Compound & Theory & Remark & Jump rate per path over the step edge to the lower terrace at 25 °C [s⁻¹] & Jump rate per path over the step edge to the lower terrace at 100 °C [s⁻¹] & Jump rate per path over the step edge to the lower terrace at 250 °C [s⁻¹] & Jump rate per path over the step edge to the lower terrace at 400 °C [s⁻¹] \\
\hline
one Hf adatom at the triangular-microfaceted B step of the Ru(0001) surface & transition-state theory on RPBE with PBEsol's prefactor & the same calculation in r2SCAN+rVV10 missed its lab check on barriers & 9.7e-05 & 0.18 & 970 & 110000 \\